Calculated properties

Within HSE06, the C–Si complex (C_O–Si_Hf) in monoclinic hafnium oxide (charge -1, spin 1/2, on the O site with 4 Hf at a mean 2.20 Å, about C1 symmetry, nucleus: Si with 3 O at 1.66 to 1.74 Å and 1 C at 1.85 Å, part of the defect, 1.85 Å from the atom with the most spin) (remark: this charge is never the stable one) is found to have a net spin within the atom's Voronoi cell of 0.002 electrons, a l = 0 projected spin population in the atom's PAW sphere of -0.005 electrons, a spin-up minus spin-down p occupation in the atom's PAW sphere of -0.004 electrons and a d-projected spin magnetization within the atom's PAW sphere of 0.005 electrons.
Within DD-PBE0 on HSE06 geometries, the Mg–N complex (Mg_Si–N_C) in 4H-silicon carbide in No. 186 (4H polytype, charge 0, spin 1/2, on the hexagonal site of C and the quasi-cubic site of Si, about C1 symmetry, nucleus: Si with 4 C at 1.85 to 1.89 Å, 1.85 Å from the atom with the most spin) is found to have a net spin within the atom's Voronoi cell of 0.002 electrons.